DFT results

prereactive complex for MoO2Br2(g) + Si(OH)(CH3)(OSiH3)2(g) → MoO(OSi(CH3)(OSiH3)2)(OH)Br2(g), singlet; second reactant: a molecular model of a silanol beside a methyl; surface modeled: a low-k organosilicate by ωB97X-D3(BJ) -> entropy at 298 K and 1 bar relative to the separated reactants -203.3 J/(mol K), total Hirshfeld charge on the first reactant's atoms -0.04 e
the reactant complex of the gas-phase ligand exchange SiH2Cl2 + AlH3 → SiH3Cl + AlH2Cl, singlet by ωB97X-D3(BJ) -> entropy at 298 K and 1 bar relative to the separated reactants -130.2 J/(mol K), total Hirshfeld charge on the first reactant's atoms 0.17 e
the reactant complex of the gas-phase ligand exchange MoO2F2 + AlI3 → MoO2FI + AlFI2, singlet by ωB97X-D3(BJ) -> entropy at 298 K and 1 bar relative to the separated reactants -168.8 J/(mol K), O-Al distance (additional bond between the two reactants) 1.81 Å, O-Al Mayer bond order (additional bond between the two reactants) 0.72, total Hirshfeld charge on the first reactant's atoms -0.02 e
product complex of the gas-phase protolysis Al(N(CH3)2)3 + HCl → Al(N(CH3)2)2Cl + HN(CH3)2, singlet by ωB97X-D3(BJ) -> entropy at 298 K and 1 bar relative to the separated reactants -134.9 J/(mol K), total Hirshfeld charge on the first reactant's atoms 0.13 e
reactant complex of the gas-phase ligand exchange Pt(MeCp)(CH3)3 + AlH(CH3)2 → PtH(MeCp)(CH3)2 + Al(CH3)3, singlet by ωB97X-D3(BJ) -> entropy at 298 K and 1 bar relative to the separated reactants -192.1 J/(mol K), Pt-Al distance (additional bond between the two reactants) 2.94 Å, Pt-Al Mayer bond order (additional bond between the two reactants) 0.15, C-Al distance (additional bond between the two reactants) 2.15 Å, C-Al Mayer bond order (additional bond between the two reactants) 0.52, total Hirshfeld charge on the first reactant's atoms 0.15 e
precursor complex in the gas-phase ligand metathesis of SiH3N(CH3)2 with AlI3 giving SiH2IN(CH3)2 and AlHI2, singlet by ωB97X-D3(BJ) -> entropy at 298 K and 1 bar relative to the separated reactants -189.0 J/(mol K), N-Al distance (additional bond between the two reactants) 1.99 Å, N-Al Mayer bond order (additional bond between the two reactants) 0.63, total Hirshfeld charge on the first reactant's atoms 0.27 e
precursor complex in the gas-phase ligand metathesis of ZrF4 with AlH(CH3)2 giving ZrHF3 and Al(CH3)2F, singlet by ωB97X-D3(BJ) -> entropy at 298 K and 1 bar relative to the separated reactants -167.9 J/(mol K), Zr-C distance (additional bond between the two reactants) 2.39 Å, Zr-C Mayer bond order (additional bond between the two reactants) 0.55, total Hirshfeld charge on the first reactant's atoms -0.07 e
the reactant complex of the gas-phase ligand exchange IrF6 + Al(C2H5)3 → Ir(C2H5)F5 + Al(C2H5)2F, quartet by ωB97X-D3(BJ) -> entropy at 298 K and 1 bar relative to the separated reactants -147.4 J/(mol K), F-Al distance (additional bond between the two reactants) 1.96 Å, F-Al Mayer bond order (additional bond between the two reactants) 0.43, total Hirshfeld charge on the first reactant's atoms -0.22 e, net spin population on the first reactant's atoms 2.01
an intermediate of the gas-phase ligand exchange HfCl4 + AlI3 → HfCl3I + AlClI2, singlet, with both the old and the new bonds by ωB97X-D3(BJ) -> entropy at 298 K and 1 bar relative to the separated reactants -159.0 J/(mol K), total Hirshfeld charge on the first reactant's atoms -0.02 e
precursor complex in the gas-phase ligand metathesis of TiF4 with AlH(CH3)2 giving TiHF3 and Al(CH3)2F, singlet by ωB97X-D3(BJ) -> entropy at 298 K and 1 bar relative to the separated reactants -169.3 J/(mol K), Ti-C distance (additional bond between the two reactants) 2.22 Å, Ti-C Mayer bond order (additional bond between the two reactants) 0.76, total Hirshfeld charge on the first reactant's atoms -0.13 e
the reactant complex of the gas-phase protolysis WOCl4 + H2O2 → WO(OOH)Cl3 + HCl, singlet by ωB97X-D3(BJ) -> entropy at 298 K and 1 bar relative to the separated reactants -150.7 J/(mol K), total Hirshfeld charge on the first reactant's atoms -0.11 e
precursor complex in the gas-phase ligand metathesis of Pt(CH2CHCH2)2 with AlCl3 giving Pt(CH2CHCH2)Cl and Al(CH2CHCH2)Cl2, singlet by ωB97X-D3(BJ) -> entropy at 298 K and 1 bar relative to the separated reactants -171.7 J/(mol K), Pt-Al distance (additional bond between the two reactants) 2.51 Å, Pt-Al Mayer bond order (additional bond between the two reactants) 0.57, total Hirshfeld charge on the first reactant's atoms 0.39 e
reactant complex of the gas-phase ligand exchange Si(CH3)3(N(CH3)2) + BH3 → SiH(CH3)3 + BH2N(CH3)2, singlet by ωB97X-D3(BJ) -> entropy at 298 K and 1 bar relative to the separated reactants -175.2 J/(mol K), total Hirshfeld charge on the first reactant's atoms 0.39 e
reactant complex of the gas-phase protolysis MoO2Cl2 + CH3CH(CH3)OH → MoO2(CH3CH(CH3)O)Cl + HCl, singlet by ωB97X-D3(BJ) -> entropy at 298 K and 1 bar relative to the separated reactants -175.4 J/(mol K), total Hirshfeld charge on the first reactant's atoms -0.21 e
intermediate of the gas-phase reaction Al(CH3CH(CH3)O)(CH3)2 + cyclo[OSiH2OSiH2OSiH2] → Al(OSiH2OSiH2OSiH2OCH(CH3)2)(CH3)2, singlet, with both the old and the new bonds; second reactant: a molecular model of a siloxane ring of three Si; surface modeled: silica by ωB97X-D3(BJ) -> entropy at 298 K and 1 bar relative to the separated reactants -198.6 J/(mol K), total Hirshfeld charge on the first reactant's atoms 0.05 e
product complex of the gas-phase abstraction WH2Cp2 + Cl → WHCp2 + HCl, doublet by ωB97X-D3(BJ) -> entropy at 298 K and 1 bar relative to the separated reactants -94.0 J/(mol K), total Hirshfeld charge on the first reactant's atoms 0.20 e, net spin population on the first reactant's atoms 1.00